crystal	case	theory	remark	result
gaseous SnMe(OMe)2	name: dimethoxo(methyl)tin	ωB97X-D3(BJ)	-	Hirshfeld charge q(Sn) 0.53 e; charge on the methyl ligand from Hirshfeld population analysis -0.04 e; q_Hirshfeld per OCH₃ ligand -0.25 e; Hirshfeld spin population on the Sn atom 0.60; Hirshfeld-partitioned spin population of the methyl fragment 0.17; spin population on each methoxido ligand from Hirshfeld analysis 0.11
a single Ru adatom on Cu(111) with Ga in a quarter of its top layer	-	PBEsol	the same calculation in r2SCAN+rVV10 missed its lab check on metal adatoms; the added element's arrangement is assumed	adsorption energy referenced to the isolated gas-phase atom (negative if bound) -4.228 eV
zinc blende Si0.5Ge0.5	P(i) diffusion, an ordered alloy, path: the lowest for long-range travel, charge +1	HSE06	a rival form or path lies close; not checked against measurements	lowest principal value of the elastic dipole difference, saddle point minus orientation-averaged ground state (positive = expansive) -12.4 eV; second-largest eigenvalue of the migration dipole tensor P_sad − ⟨Pgs⟩, ground state averaged over its orientations, positive sign for dilation 0.5 eV; maximum eigenvalue of the elastic dipole difference P_saddle − ⟨Pgs⟩, with ⟨ ⟩ the average over orientations (positive = expansive) 6.6 eV
elemental silicon (Si)	substitutional lead atom	r²SCAN	-	r_min(Pb–Si), charge state q = 0 2.54 Å; Pb off-site displacement, q = 0 0.04 Å
amorphous InGaZnO4 with a low mass density of 4.75 g cm⁻³	9 non-hydroxyl O atoms (those within 4 Å of the defect) at interstitial H (charge -1; as a hydroxyl; nearest metals Zn at 2.5 Å, Zn at 2.5 Å, Zn at 3.2 Å, Ga at 3.6 Å and In at 3.6 Å)	r²SCAN	not checked against measurements; a learned potential made the glass; metals trap two of the electrons, and in HSE06 such forms are almost never as stable as charge +1; without the cell's charged background, about 0.2 eV higher per unit of positive charge	mean initial-state chemical shift in O 1s binding energy with respect to the same sites in the defect-free host -0.17 eV
a-SiN:H with 20 at.% H (Si44N62H26 model)	one triplet O2 molecule, lowest-energy interstitial site of one cell, centre 2.03 Å from the nearest pristine host atom, shortest contact with the host O···H 1.89 Å, static configuration	r²SCAN+rVV10	the glass is a bond-switching model; the search can miss sites where the gas takes an electron or reacts	net AIM charge on the molecule -0.13 e; ratio of the molecule's spin magnetic moment to its gas-phase value 0.94; intramolecular bond distance 1.234 Å; displacement of the most displaced atom of the amorphous host 0.33 Å; E_strain (glass) 0.08 eV
CH4/HfN(100) with mixed Hf/N termination	-	optB88-vdW//rev-vdW-DF2	the same calculation in rev-vdW-DF2 missed its lab check on binding energies; the program warned about an electronic state	harmonic ΔG_ads at 200 °C, 10 Pa 0.67 eV; harmonic ΔG_ads at 300 °C, 10 Pa 0.85 eV; harmonic ΔG_ads at 400 °C, 10 Pa 1.03 eV
the aqueous cleavage of the Ge-O bond of Ge(OH)3-OSiH3 (a cluster model of SiGe's oxide) by HBr	3 further explicit waters, etchant at 1 mol/L, its parts already together, associative path	PBE0-D3(BJ)/SMD//B3LYP-D4	this method missed its lab check; the change with temperature is unreliable	log10 of the reaction rate per bond in 1/s from the Eyring equation at 80 °C with the preassociated etchant complex at 1 M 4.3
wurtzite AlN co-doped with Mg (12.5% of cation sites) and Sn (12.5% of cation sites)	σ = 0, monodomain, single SQS configuration, Al36Mg6Sn6N48	LDA	not checked against measurements	elastic modulus C11 339 GPa; elastic modulus C12 132 GPa; elastic modulus C13 107 GPa; elastic modulus C33 309 GPa; elastic modulus C44 97 GPa
the reaction CHCHC(CHC)CHC* → CCHCCHC* + C2H2* on Ni(111)	-	optB88-vdW//rev-vdW-DF2	not checked against measurements	reaction energy with each species adsorbed separately -0.01 eV
the reaction cyclo[CCCHCHCHCH]* → CCHCHCHCHC* on Mo(110)	-	harmonic transition-state theory on optB88-vdW//rev-vdW-DF2	the same calculation in rev-vdW-DF2 missed its lab check on barriers	200 °C forward rate constant, log10(k/s⁻¹) 2.9; 300 °C forward rate constant, log10(k/s⁻¹) 4.5; 400 °C forward rate constant, log10(k/s⁻¹) 5.7; lg(k_rev/s⁻¹) at 300 °C 1.2
reactant complex of the gas-phase reaction MoCp2 + Si(NH2)4 → MoH(NHSi(NH2)3)Cp2	triplet; second reactant: a molecular model of an amino group; surface modeled: silicon nitride	ωB97X-D3(BJ)	-	H–N distance (bond broken in the reaction) 1.01 Å; Mayer bond order (MBO) of the H–N bond cleaved during the reaction 0.91; r_Mo–H (bond formed during the reaction) 2.95 Å; Mayer bond order of the Mo–H bond formed in the reaction 0.04; r_Mo–N (bond formed during the reaction) 3.93 Å; Mayer bond order of the Mo–N bond formed in the reaction 0.00
5-atom Sn cluster on the bare α-Al2O3(0001) surface	most stable configuration found, no reaction with the surface	rev-vdW-DF2	the same calculation in r2SCAN+rVV10 missed its lab check; the program warned about an electronic state; the flat form isn't level	per-atom atomisation energy of the adsorbed cluster into gas-phase atoms, leaving the clean slab 2.96 eV
amorphous In2O3	O atom (bonded to 4 In; 3.25 Å from the defect) at an O vacancy holding one H (charge +1; as H on metal; the missing O was bonded to 3 In; nearest metals In at 2.3 Å, In at 2.7 Å, In at 2.8 Å, In at 2.8 Å and In at 3.6 Å)	HSE06 on r²SCAN geometries	such values missed their lab check; a learned potential made the glass	C_Q (e²qQ/h) of ¹⁷O 4.54 MHz
bare TiN(100) slab	reaction MoO2Cl2 → MoO2Cl* + Cl* at a full inhibitor layer of hexamethyldisilazane (bound by SiMe3(NHSiMe3) → Si2C6H18N* + ½ H2; 1.7 per nm²), less one molecule per cell,, supercell area of 1.78 nm²	r²SCAN+rVV10	not checked against measurements; its electronic state is in doubt	ΔE‡ relative to the separated reactants -4.22 eV; activation energy from the adsorbed state 0.80 eV; shift of the transition-state energy by the inhibitor, inhibited less uninhibited surface, each at its best site -0.27 eV; final-state energy with products adsorbed, relative to reactants at infinite separation -4.56 eV
gas-phase oxidative addition of Si2H6 to Pt(CH3)2 to form Pt(SiH3)2(CH3)2	-	PW6B95-D3(BJ)//ωB97X-D3(BJ)	the same calculation in ωB97M-V missed its lab check on transition metals' reaction enthalpies; a species has a lower, rearranged form	enthalpy of reaction at 298 K -154.6 kJ/mol
isolated system of one neutral zinc atom and one neutral tungsten atom	lowest electronic state obtained, classical binary collision, repulsive part of the potential only, energy in the centre-of-mass frame	scalar-relativistic MP2	not checked against measurements; less sure, as one determinant describes the pair poorly	diffusion cross section at 100 eV 4.36 Å²; diffusion cross section at 300 eV 2.79 Å²
the gas-phase ligand exchange MoF6 + Al(CH3)2Cl → MoClF5 + Al(CH3)2F	-	ωB97X-D3(BJ)	-	relative entropy ΔS of the singlet TS in step 1 of 2 at 298 K and 1 bar (separated reactants as zero) -159.7 J/(mol K); ZPE(TS) − ΣZPE(separated reactants) for step 1 of 2 on the singlet path 3.9 kJ/mol
isolated system of one neutral gallium atom and one neutral niobium atom	lowest state found, E(AB) − E(A) − E(B)	scalar-relativistic MP2	not checked against measurements	two-body interaction energy at 0.45 Å separation 2706.4 eV; two-body interaction energy at 0.5 Å separation 1996.9 eV; two-body interaction energy at 0.6 Å separation 1074.0 eV; two-body interaction energy at 0.7 Å separation 593.8 eV; two-body interaction energy at 0.8 Å separation 351.0 eV; two-body interaction energy at 0.9 Å separation 218.3 eV
Ru(0001) (clean surface)	reaction [CHO2]* + Hf(NMe2)4 → NMe2* + [CHO2]Hf(NMe2)3* (Hf(NMe2)4 = tetrakis(dimethylamido)hafnium) at a full inhibitor layer of HCOOH (bound by HCOOH → CHO2* + ½ H2; 7.6 per nm²), less one molecule per cell,, supercell area of 1.57 nm²	optB88-vdW//r²SCAN+rVV10	not checked against measurements	final-state energy with products adsorbed, relative to reactants at infinite separation -0.93 eV
β-ZrF4 (100) surface	reaction Zr* + 4 F* + 4 SiBr4(g) → Zr vacancy + ZrBr4(g) + 4 SiFBr3(g) at a top Zr atom (originally bonded to 6 F), cell area 1.54 nm²	RPBE//r²SCAN+rVV10	r2SCAN+rVV10 missed its lab check on which materials etch	energy of the overall reaction per atom removed -0.25 eV
solid Ti(C14H25N2)2(NMe2)2 (C14H25N2 has SMILES CC(=NC1CCCCC1)[N-]C1CCCCC1)	molecular P21 phase with a 2-formula-unit primitive cell	rev-vdW-DF2	-	mean r(Ti–N) 2.109 Å; shortest intermolecular carbon–hydrogen contact distance 2.76 Å; min. intermol. H-H dist. 2.22 Å; min. intermol. C-C dist. 3.61 Å
amorphous HfO2 with 6.7 OH/nm²	tetrakis(ethylmethylamido)hafnium adsorbed on a full inhibitor layer of butanethiol (bound by BuSH + OH* → C4H9S* + H2O; 3.3 per nm²), less one molecule per cell,, supercell area of 1.19 nm²	r²SCAN+rVV10	one patch of a glass that a learned potential made	shortest distance from the molecule's N to the surface's H 1.91 Å; height of the precursor's Hf relative to the undisturbed layer's topmost non-H atom 1.7 Å; q_Bader of the adsorbed molecule 0.05 e
gas-phase dissociation HiPr-fmd → CH3CHNCHNHCH(CH3)2 + CH3	parent molecule: N,N'-diisopropylformamidine	ωB97M-V//ωB97X-D3(BJ)	not checked against measurements	BDE at 0 K 3.27 eV